Bi diffusion along the Σ9 (221)[1-10] symmetric tilt grain boundary in fcc Cu by RPBE (remark: the same calculation in r2SCAN missed its lab check) → Em of the substitutional Bi–Cu vacancy pair along [11̄0] 0.95 eV, migration energy of the Bi interstitial or interstitialcy along [114̄] 0.64 eV